Simulation summary

1. alpha-cristobalite SiO2 (101) surface carrying 4.9 × 10¹⁴ single silanols/cm², band of the antisymmetric Si-O stretch of O bonded to C and Si (mixed with the skeletal bend at Si bonded to C and three O; 2 modes per cell) at the reacting site after the step O-H* + Si(nPr)(OMe)3 → O-Si(nPr)(OMe)2* + MeOH, cell area 1.6 nm²: r2SCAN+rVV10 (remark: not checked against measurements; the product may have lower forms) infrared intensity I⊥ (per cell, field perpendicular to the surface plane) 2.0 km/mol